Computed values

Q: What does PBE+D3(BJ) give for In2GaSe3 [C2/m]?
A: The formation energy is -0.47 eV per atom.

Q: What does PW91 give for NaNbO2 [P6_3/mmc]?
A: The formation energy is -2.36 eV per atom.

Task: estimate the r2SCAN meta-GGA result for ordered Hf0.5Zr0.25Ti0.25O2 [P-4m2] (remark: doubtful: it includes the strain energy of another functional's geometry).
Answer: formation energy -3.65 eV per atom

Task: estimate the GGA-PBE result for ordered Ti0.5Zr0.5O2 [P2_1/m].
Answer: formation energy -3.17 eV per atom
Experiment gives ZrTiO4 (Pbcn) a formation enthalpy of -2024.1 kJ/mol (298 K).

Task: estimate the GGA-PBE result for LiAuTe [Fddd].
Answer: formation energy -0.52 eV per atom

Q: What does DFT-LDA give for MgSnO2 [P4/nmm] (remark: doubtful: it includes the strain energy of another functional's geometry)?
A: The formation energy is -2.02 eV per atom.

Task: estimate the SevenNet-l3i5 (machine-learned potential) result for NaBiZr2O6 [Pmm2].
Answer: formation energy -2.52 eV per atom

Task: estimate the WC result for Ga3Al4As7 [R3m] (R3m order with 14% unlike pairs) (remark: doubtful: it includes the strain energy of another functional's geometry).
Answer: formation energy -0.39 eV per atom

Task: estimate the rev-vdW-DF2 result for WTiMo2Te8 [Pm].
Answer: formation energy -0.22 eV per atom

Q: What does r2SCAN meta-GGA give for Pb2ScVO6 [Amm2]?
A: The formation energy is -2.39 eV per atom.

Q: What does GGA-PBEsol give for ordered InP0.6As0.4 [Cm]?
A: The formation energy is -0.20 eV per atom.

Q: What does GGA-PBE give for LiAlO2 [P3m1]?
A: The formation energy is -2.50 eV per atom.
In experiments on LiAlO2 (phase not stated), the formation enthalpy is -1189.6 kJ/mol (298 K).

Q: What does GGA-PBE give for CaLaAg4Ge4 [C2/m]?
A: The formation energy is -0.40 eV per atom.

Task: estimate the GGA-PBEsol result for Li2Co3SbO8 [R-3m].
Answer: formation energy -1.52 eV per atom

Task: estimate the GGA-PBEsol result for ZrHfO4 [R-3m].
Answer: formation energy -3.51 eV per atom

Q: What does AM05 give for LaSnAlTiO6 [F-43m] (remark: doubtful: it includes the strain energy of another functional's geometry)?
A: The formation energy is -2.92 eV per atom.

Task: estimate the r2SCAN meta-GGA result for Cu2STe [P3m1].
Answer: formation energy -0.15 eV per atom

Task: estimate the SCAN result for Pb3Nb2SnO9 [Cm] (remark: doubtful: it includes the strain energy of another functional's geometry).
Answer: formation energy -2.04 eV per atom

Q: What does DFT-LDA give for ordered In0.5Al0.5N [P3m1]?
A: The formation energy is -1.02 eV per atom.

Task: estimate the r2SCAN meta-GGA result for CoNi3Si4 [Pm] (remark: doubtful: it includes the strain energy of another functional's geometry).
Answer: formation energy -0.47 eV per atom

Q: What does r2SCAN meta-GGA give for NbMo3C2N2 [P3m1]?
A: The formation energy is -0.45 eV per atom.

Q: What does rVV10 give for LaVSe4 [P2/m] (remark: doubtful: it includes the strain energy of another functional's geometry)?
A: The formation energy is -0.91 eV per atom.

Task: estimate the PET-OMAD-S (machine-learned potential) result for Hf2TiNb3N6 [P3m1].
Answer: formation energy -1.56 eV per atom

Q: What does WC give for ordered ZnIn0.5Al1.5O4 [R-3m]?
A: The formation energy is -2.51 eV per atom.